{"formula": "orthorhombic LiMnBiO", "sg": "Pmma", "xc": "r²SCAN", "atomic volume [Å^3/atom]": 17.6}
{"formula": "monoclinic SrClI", "sg": "C2/m", "xc": "r2SCAN+rVV10", "remark": "doubtful", "electron effective mass m* [m_e]": 0.84}
{"formula": "orthorhombic AgAlZr2O6", "sg": "Pmm2", "xc": "SevenNet-l3i5+D3(BJ) (machine-learned potential)", "formation enthalpy [eV per atom]": -2.51}
{"formula": "monoclinic AuAgC4P4", "sg": "P2/c", "xc": "N12-SX", "calculated minimum direct band gap [eV]": 1.875}
{"formula": "orthorhombic CuPdNi2Al2", "sg": "Amm2", "xc": "v2-sregTM", "average DOS within approximately ±0.2 eV of the Fermi level [states/eV per atom]": 0.467}
{"formula": "cubic MnRhTe", "sg": "F-43m", "xc": "GGA-PBEsol", "remark": "without LO-TO splitting", "highest Γ-point phonon frequency [cm⁻¹]": 208}
{"formula": "rhombohedral CsBrF2", "sg": "R-3m", "xc": "GGA-PBEsol", "remark": "without LO-TO splitting", "highest Γ-point phonon frequency [cm⁻¹]": 454}
{"formula": "orthorhombic Cs2TiBr4I2", "sg": "Immm", "xc": "BEEF-vdW", "formation enthalpy [eV per atom]": -1.62}
{"formula": "simple cubic P", "measured": "P (yellow, I-43m): refractive index = 2.1442 (at 589 nm, 298 K)", "xc": "r2SCAN+D3(BJ)", "reflectivity R(λ = 589 nm) [%]": 84.98, "refractive index at 589 nm": 1.086, "extinction coefficient k at 589 nm": 4.957, "refractive index at 193 nm": 1.894, "extinction coefficient k at 193 nm": 2.451}
{"formula": "monoclinic InAl4BAs6", "sg": "Cm", "case": "same cell size and shape as InAl4BP6", "xc": "HSE", "threshold energy for strong absorption (10 per micrometer) [eV]": 3.508, "reflectivity R(λ = 589 nm) [%]": 26.91, "refractive index at 589 nm": 3.155, "extinction coefficient k at 589 nm": 0.044, "refractive index at 193 nm": 2.187, "extinction coefficient k at 193 nm": 3.264}
{"formula": "monoclinic Mg2Sb2O7", "sg": "C2/m", "xc": "r²SCAN", "atomic volume [Å^3/atom]": 13.6}
{"formula": "ZnO", "measured": "band gap = 3.2 eV (wurtzite)", "xc": "HSE", "calculated band-gap energy [eV]": 2.47}
{"formula": "monoclinic Ti4CoAl3", "sg": "Cm", "xc": "HISS", "average DOS within approximately ±0.2 eV of the Fermi level [states/eV per atom]": 0.451}
{"formula": "orthorhombic Hf4Au4BiSb3", "sg": "Fmm2", "xc": "r2SCAN+D3(BJ)", "calculated band-gap energy [eV]": 0.00}
{"formula": "rhombohedral H4PbPCl3", "sg": "R3", "xc": "GGA-PBEsol", "electron effective mass m* [m_e]": 0.34}
{"formula": "MgHgTe2", "sg": "Amm2", "xc": "GGA-PBEsol", "formation enthalpy [eV per atom]": -0.48}
{"formula": "cubic Ba2FePtO6", "sg": "Fm-3m", "case": "+0.8% (110) biaxial strain", "xc": "PBEsol+SOC", "magnetization M [μB per atom]": 0.54}
{"formula": "CuTaVO6", "sg": "P-1", "case": "P-1 order with 33% unlike pairs", "xc": "GGA-PBEsol", "remark": "not the ground state", "formation enthalpy [eV per atom]": -2.14}
{"formula": "PtTl2F6", "sg": "P-3m1", "xc": "r²SCAN", "D_calc [g/cm3]": 8.198, "average nearest-neighbour interatomic distance [Å]": 2.169, "a-axis lattice constant [Å]": 5.956, "unit-cell parameter c [Å]": 4.732, "average of the 6 shortest interatomic distances from the Pt site [Å]": 1.960}
{"formula": "C15 UIr2", "xc": "GGA-PBEsol", "average DOS within approximately ±0.2 eV of the Fermi level [states/eV per atom]": 1.613, "spin polarization P close to the Fermi level [%]": 39.84, "maximum atom-resolved spin moment [μ_B]": 1.159}
{"formula": "monoclinic Nb3VAs4Te4", "sg": "C2", "case": "at a pressure of 4 GPa", "xc": "r²SCAN", "atomic volume [Å^3/atom]": 20.3}
{"formula": "orthorhombic Sm2FeGe4", "sg": "Amm2", "xc": "HSE", "average DOS within approximately ±0.2 eV of the Fermi level [states/eV per atom]": 0.507, "spin polarization P close to the Fermi level [%]": 36.68, "maximum atom-resolved spin moment [μ_B]": 5.395}
{"formula": "cubic W4PtGaS8", "sg": "F-43m", "xc": "PET-OMat-S (machine-learned potential)", "remark": "without LO-TO splitting", "highest Γ-point phonon frequency [cm⁻¹]": 583}
{"formula": "rhombohedral ZrSnSi4CGe5", "sg": "R3", "xc": "MACE-MPA-0 (machine-learned potential)", "remark": "doubtful: it relaxed to a cell whose proportions differ from the given one's by over 8%", "formation enthalpy [eV per atom]": 0.24}
{"formula": "orthorhombic BeMg2Te3", "sg": "Cmc2_1", "xc": "TASK", "remark": "doubtful", "refractive index at 193 nm": 2.905}
{"formula": "CsInCuSe2", "sg": "Cmme", "xc": "r²SCAN", "average DOS within approximately ±0.2 eV of the Fermi level [states/eV per atom]": 0.601}
{"formula": "monoclinic ordered Sc0.5Al0.5N", "sg": "Cm", "xc": "r²SCAN", "a-axis lattice constant [Å]": 13.22, "b [Å]": 3.053, "unit-cell parameter c [Å]": 6.103, "D_calc [g/cm3]": 4.154, "average nearest-neighbour interatomic distance [Å]": 2.055, "angle between the a and c axes of the conventional cell [deg]": 103.3}
{"formula": "trigonal LuAgMo2O8", "sg": "P-3m1", "case": "at a pressure of 10 GPa", "xc": "HSE", "a-axis lattice constant [Å]": 5.798, "unit-cell parameter c [Å]": 6.034, "D_calc [g/cm3]": 5.698, "average nearest-neighbour interatomic distance [Å]": 1.823, "d_min(Ag–first shell) [Å]": 2.400, "longest Ag bond length in the first coordination shell [Å]": 2.400}
{"formula": "hexagonal WMo2Se6", "sg": "P-6m2", "case": "+1.5% (0001) biaxial strain", "xc": "HSE06+D3", "a-axis lattice constant [Å]": 3.313, "unit-cell parameter c [Å]": 20.15, "D_calc [g/cm3]": 7.367, "average nearest-neighbour interatomic distance [Å]": 2.519, "d_min(W–first shell) [Å]": 2.524, "longest W bond length in the first coordination shell [Å]": 2.524}
{"formula": "LaPtGeSi", "sg": "Cmcm", "xc": "optB88-vdW", "formation enthalpy [eV per atom]": -0.96}
{"formula": "tetragonal CrVAl", "sg": "I4mm", "xc": "MACE-MPA-0 (machine-learned potential)", "formation enthalpy [eV per atom]": -0.18}
{"formula": "MgPt5Pd2", "sg": "I4/mmm", "xc": "SOGGA11", "average DOS within approximately ±0.2 eV of the Fermi level [states/eV per atom]": 1.026}